{"compound": "KY2AgS4", "space_group": "Cmcm", "method": "r2SCAN+rVV10", "smallest vertical gap to the next band up among states near the conduction band edge [eV]": 0.00, "lightest principal electron mass [m0]": 0.36, "heaviest principal electron mass [m0]": 14.18, "splitting between the spin-up and spin-down conduction band minima [eV]": 0.00, "energy of the next band above the CBM at the same k-point, relative to the CBM [eV]": 0.05, "minimum splitting between the top two valence bands near the VBM [eV]": 0.13}